Computed values

crystal, system, functional, remark, ¹⁷O QCC (C_Q) [MHz], quadrupolar asymmetry
InGaZnO4 (amorphous), "O atom (bonded to 2 Ga; to 1 In and 2 Ga without the defect; 2.68 Å from the defect) at an O vacancy holding one H (charge -1; as H on metal; the missing O was bonded to 2 In, 1 Ga and 1 Zn; nearest metals Zn at 1.6 Å, Ga at 2.2 Å, In at 2.4 Å, Ga at 3.1 Å and In at 3.3 Å)", r²SCAN, "such values missed their lab check; a learned potential made the glass; metals trap two of the electrons, and in HSE06 such forms are almost never as stable as charge +1; the sign means little, as η is near 1", -4.70, 0.93